Simulation summary

Task: estimate the PBEsol result for the band of the N-H stretch of weakly hydrogen-bonded NH2 bonded to Hf and Si (the lower in wavenumber of 2 such; one mode per cell) at the reacting site after the step N-H* + Hf(NEtMe)4 → N-Hf(NEtMe)3* + HNEtMe on α-cristobalite SiO₂(101) with a surface NH₂ density of 4.9 nm⁻² (1.6 nm² cell) (remark: one of several forms of this termination; the product may have lower forms).
Answer: mean bond distance of the stretching bonds 1.046 Å